DFT results

Calculations on the reaction Hf-O + H2 → Hf-H + H-O of one molecule with one Hf-O bond in vitreous HfAl2O5 (one representative scissile bond (2.11 Å), attacked Hf centre bound to 8 O, leaving-group O bound to 2 Al and 1 Hf at 106° and 113° to the scissile bond) with r2SCAN on r2SCAN+rVV10 geometries (remark: barely checked against measurements; a learned potential made the glass; other bonds change too; probably about 0.2 eV too low, to judge by coupled cluster on molecules; the search is unsure in glasses with a metal; the attacked bond doesn't fully break) yield a barrier height ΔE‡ relative to the infinitely separated molecule and glass of 2.49 eV and an Ea (from the molecule's lowest state next to the bond) of 0.97 eV. Calculations on In replacing Ga complexed with a vacant N site (InGa–VN) in wurtzite GaN (charge +2, spin 1/2, about Cs symmetry, nucleus: Ga with 3 N at 1.88 to 1.89 Å, 3.32 Å from the atom with the most spin, mean of 2 alike) with PBEsol on HSE06 geometries yield a ⁶⁹Ga quadrupole coupling constant of 86.1 MHz and a spin density integrated over the atom's Voronoi cell of 0.108 electrons. Calculations on heavily Be-doped 4H-SiC (P6_3mc) with 2.78% substitution on the Si sublattice (1.3×10²¹ cm⁻³) (periodically repeated neutral dopants, h site coordinated by 4 C, r2SCAN lattice constants of the pristine host, site symmetry 3m, no SOC) with LAK on r2SCAN geometries (remark: not checked against measurements; another form is close in energy, and other methods may prefer it) yield an atom-projected weight of Be at the conduction band edge EC of 0.2 % and an Ec(minority spin) − Ec(majority spin) of 0.003 eV. Calculations on the ligand transfer F* + CH3OH → OCH3* + HF, which hands OCH3 to a top Si atom (originally bonded to 3 O and 1 F) on α-cristobalite SiO2(101) with 4.9 F per nm² (1.63 nm² cell) with transition-state theory on RPBE//r2SCAN+rVV10 (remark: r2SCAN+rVV10 missed its lab check on barriers) yield a log10 of the reaction rate per free site (s⁻¹) from the gas at 1 Torr and 150 °C of -15.9, a log10 of the reaction rate per free site (s⁻¹) from the gas at 1 Torr and 250 °C of -12.6 and a log10 of the reaction rate per free site (s⁻¹) from the gas at 1 Torr and 350 °C of -10.4. Calculations on Mg replacing Hf complexed with Ta replacing Hf (MgHf–TaHf) in ferroelectric orthorhombic HfO2 (charge 0, spin 1/2, about C1 symmetry, nucleus: Hf with 7 O at 2.01 to 2.24 Å, 2.24 Å from the atom with the most spin) with HSE06 hybrid DFT (remark: this charge is never the stable one; the electron may be partly the host's own; the isotropic part lacks core polarization) yield a Hf-177 isotropic HFCC of -15.7 MHz and a dipolar ¹⁷⁷Hf hyperfine coupling constant T (A∥ = a_iso + 2T) of -0.73 MHz. With harmonic transition-state theory on RPBE//rev-vdW-DF2, we obtain for the elementary step Zr(CH3C(CH2)CH3)I3* → ZrI3* + CH3C(CH2)CH3* on Al-terminated D0_23 ZrAl3(110) (remark: only an estimate, as no saddle converged) a log10 k_fwd (s⁻¹) at 200 °C of 9.3, a log10 k_fwd (s⁻¹) at 300 °C of 10.3, a log10 k_fwd (s⁻¹) at 400 °C of 11.0 and a 300 °C reverse rate constant per site at unit coverages, log10(k/s⁻¹) of 8.6. With r2SCAN on HSE06 geometries, we obtain for Ag replacing Zn complexed with Al replacing Zn (AgZn–AlZn) in wurtzite ZnO (charge +1, spin 1/2, about C1 symmetry, nucleus: Zn with 4 O at 1.96 to 1.98 Å, 3.15 Å from the atom with the most spin) a spin density integrated over the atom's Voronoi cell of 0.013 electrons. With r2SCAN ΔSCF on HSE06 geometries, we obtain for a Si atom (bonded to 3 O at 1.66 to 1.71 Å and 1 Si at 2.48 Å; 1.3 Å from the defect's centre; 5.4 Å into the amorphous SiO2 from the interface) at an O vacancy (charge 0; 5.4 Å into the amorphous SiO2 from the interface) in a stack of SiO2 layer on the 4H-SiC(1-100) surface (remark: atoms' shifts narrowly missed their lab check; one small model of the interface; the frozen core made Si's shifts 12% too large in test molecules) a ΔEB(Si 2p) relative to the same atom in the defect-free system of -0.79 eV. Calculations on Ca-Si co-doped h-BN-like Al0.75Sc0.25N (2.08% Ca, 2.08% Si of cation sites), constrained to be planar (relaxed lattice parameters and positions (zero stress), one Al34Sc12SiCaN48 SQS, no configurational averaging) with r2SCAN+rVV10 yield an average Bader charge per Al atom of 2.51 e, an average Bader charge per Sc atom of 1.88 e, an average Bader charge per Ca atom of 1.38 e, an average Bader charge per Si atom of 3.14 e and an average Bader charge per N atom of -2.34 e. With r2SCAN+rVV10//rev-vdW-DF2, we obtain for the splitting of adsorbed Al(CH3CH(CH2)CH3)Cl2 into surface-bound Al(CH3CH(CH2)CH3)Cl and one chlorine adatom on the Al/Ru-terminated (110) face of RuAl (remark: the same calculation in rev-vdW-DF2 missed its lab check; the slab's lower magnetic state isn't used) an activation energy (Ea) relative to the adsorbed reactant state of 0.24 eV and an ETS relative to the gas-phase reactant of -2.65 eV. Calculations on interstitial Ta (Ta_i) in alpha-Al2O3 (R-3c, #167) (charge +2, spin 1/2, about Ci symmetry, nucleus: O with 4 Al at 1.88 to 2.20 Å and 1 Ta at 2.11 Å, 2.11 Å from the atom with the most spin, mean of 2 alike) with DD-PBE0 on HSE06 geometries (remark: this charge is never the stable one) yield a ¹⁷O hyperfine coupling (Axx + Ayy + Azz)/3 of 0.92 MHz, an electron–nuclear dipolar coupling constant T for ¹⁷O (A∥ = A_iso + 2T) of -5.58 MHz and a spin density integrated over the atom's Voronoi cell of 0.055 electrons. Calculations on an O atom (of a hydroxyl; neighbours Ga at 2.00 Å (which has 4 O), In at 2.28 Å (5 O), Zn at 2.37 Å (5 O); H at 0.974 Å; 0.97 Å from the defect) at interstitial H (charge +1; as a hydroxyl; nearest metals Ga at 2.4 Å, Zn at 2.8 Å, In at 2.8 Å, In at 3.4 Å and In at 3.5 Å) in amorphous 2:3:1 indium-gallium-zinc oxide with LAK with a full core hole on r2SCAN geometries (remark: such values missed their lab check; a learned potential made the glass) yield a change in oxygen K-edge X-ray absorption onset energy from that of the same atom without the defect of 2.24 eV and an O K-edge XAS spectral centroid relative to that of the same atom in the absence of the defect of 0.66 eV. With rev-vdW-DF2, we obtain for Ru(dmpd)2 adsorbed on Ru(0001) precovered with 3.8 NH per nm² (1.59 nm² cell, dmpd: 2,4-dimethylpentadienyl) an adsorbate net charge from Bader charge analysis of -0.25 e. With PBEsol on r2SCAN geometries, we obtain for Ni replacing Si (NiSi) in NbSi2 (P6222, #180) (remark: not checked against measurements) a dissolution energy of Ni with elemental bulk Ni and Si as reference states of 1.08 eV. With r2SCAN+rVV10, we obtain for polar o-Hf0.5Zr0.5O2 with 12.5% of the cations replaced by Ti ((111)-oriented film at -2% epitaxial strain, biaxial, one Hf14Zr14Ti4O64 special quasirandom structure, uniform switching through the t-phase) (remark: not checked against measurements; the tetragonal structure is distorted) a ΔEsw (switching barrier) of 40.8 meV per formula unit, a relative energy of the reversed state (initial state = 0, dopants not redistributed) of -0.7 meV per formula unit, a spontaneous polarisation along c, taken as half the switched charge of 59.1 μC cm⁻² and an out-of-plane Ps of 35.2 μC cm⁻². With RPBE//rev-vdW-DF2, we obtain for the reaction Ti(HCl)(NH2)CpCl* → Ti(NH2)CpCl* + HCl* on N/Ti-terminated TiN(100) (remark: close to its periodic image, so may depend on the cell's size; a reactant or product has no intact minimum; the top lies below the separated reactants or products) an activation energy (Ea) relative to the adsorbed reactant state of -0.01 eV.